First-principles data

trigonal ordered InTe<sub>0.5</sub>Se<sub>0.5</sub> (P3m1, #156) by PET-MAD-S 1.6+D3(BJ) (machine-learned potential) => lowest ω<sub>opt</sub>(Γ) (< 0 if imaginary) 18.88 cm⁻¹
monoclinic BiSb<sub>5</sub>Te<sub>9</sub> (Cm, #8), isolated sheet, layer count 1 by r2SCAN+D3(BJ) => formation energy per atom -0.09 eV atom⁻¹
β-FeP<sub>4</sub>(001) slab, 19.2 Å slab by DFT-PBEsol (remark: doubtful) => electron work function 5.17 eV
Hg3Li (P63/mmc), neutral Li-on-Hg antisite, 24-atom cell, Li-rich by DFT-PBE => E<sub>f</sub> -0.78 eV
Ge3 S1 Se1 Te1(11-20) surface (P3m1, No. 156), 6.0-Å-thick slab by DFT-r2SCAN (remark: doubtful: the cells may differ in a second way, such as a distortion that only some of them made, so their differences needn't come from the stated change) => theoretical electronic band gap 0.57 eV
monoclinic Ta<sub>2</sub>PdSe<sub>6</sub> (C2/m, #12) by PBE+D3(BJ) => DOS within ~0.2 eV of E<sub>F</sub> 0.164 states/eV per atom
AlN, (001)-oriented slab, thickness ≈ 8 Å by revPBE => EA 1.41 eV
tetragonal LiAl<sub>3</sub>(100) slab (I4/mmm, #139), 8.1 Å slab by PW91 (remark: doubtful: it includes the strain energy of another functional's geometry) => surface energy 0.86 J/m²
Ga2SSe (P-6m2) by PBE+D3(BJ) => shear modulus (VRH average) 20.09 GPa, VRH Young's modulus 49.98 GPa, elastic constant C<sub>11</sub> 101.1 GPa, elastic constant C<sub>12</sub> 26.59 GPa, elastic constant C<sub>13</sub> 11.04 GPa, elastic constant C<sub>33</sub> 35.58 GPa
monoclinic ordered Sc<sub>0.8</sub>In<sub>0.2</sub>N (C2/m, #12), neutral Li interstitial defect, 30-atom simulation cell by DFT-PBE => displacement d<sub>max</sub> of the most displaced host atom 0.287 Å
monoclinic ordered Hf<sub>0.5</sub>Zr<sub>0.25</sub>Ti<sub>0.25</sub>S<sub>2</sub> (P2/m, #10), isolated sheet, layer count 1 by DFT-HSE06 => theoretical lowest direct band-gap energy E<sub>dir</sub> 1.584 eV
tetragonal Si<sub>2</sub>CGe (P-4m2, #115), neutral vacancy on the C sublattice, 32-atom simulation cell by DFT-PBE => DOS within ~0.4 eV of E<sub>F</sub> 0.285 states/eV per atom